Simulation summary

Crystal  Space group  System  Functional  Remark  Energy of substitution [eV]
CdMgBr2I2  Pmm2, orthorhombic  Se_I (next to 2 Cd), site fraction 1/8  PBE+D3(BJ)  -  1.85
NbWSe4  P-6m2, hexagonal  Bi_W, site fraction 1/4  PET-OMAD-S (machine-learned potential)  doubtful: it includes the strain energy of another functional's geometry  4.03
TaS2  -  Sc_Ta in a sheet, in-plane biaxial strain ε = +4%, substitution fraction 1/12  DFT-PBE  -  -1.02
BaSrTi2O6  P4mm, tetragonal  P_O (site 2 of 4), site fraction 1/24  SevenNet-0 (machine-learned potential)  -  6.59